* TiZrCGe (P$\bar{6}$m2, hexagonal): r²SCAN ρ$_{ab}$ (phonon-limited, 300 K) 25.54 uOhm cm, ρ$_c$ (phonon-limited, 300 K) 60.33 uOhm cm, electron-phonon coupling constant λ 0.412, electron MFP at 300 K 5.728 nm
* Sc3Zr (P4/mmm): GGA-PBEsol elastic constant C$_{13}$ 51.41 GPa, elastic constant C$_{33}$ 87.61 GPa, elastic constant C$_{44}$ 44.53 GPa, ħω_p (directional average) 3.481 eV, intraband plasma frequency ω$_p$ (E ∥ ab) 3.612 eV, ħω_p,c 3.203 eV
* Al$_2$S$_3$ (R$\bar{3}$, rhombohedral): r²SCAN static k value 13.9
* Mg$_2$In$_2$S$_2$Se$_3$ (P$\bar{3}$m1, trigonal): LDA m$_e$* 0.12 mₑ
* K$_3$Cu$_3$P$_2$ (R$\bar{3}$m, rhombohedral), under an applied pressure of 1 GPa: PET-OMat-S+D3(BJ) (machine-learned potential) frequency of the lowest Γ-point optical mode (negative values denote imaginary frequencies) 92.77 1/cm
* ZrTiCoPd (P4mm, tetragonal): HSE volume per atom 15.4 Å³/atom
* ordered Ta$_{0.8}$Nb$_{0.2}$ (R$\bar{3}$m, rhombohedral): r²SCAN frequency of the lowest Γ-point optical mode (negative values denote imaginary frequencies) 106.2 1/cm
* K$_3$Ag$_3$P$_2$ (R$\bar{3}$m, rhombohedral): MACE-MPA-0 (machine-learned potential) frequency of the lowest Γ-point optical mode (negative values denote imaginary frequencies) 49.53 1/cm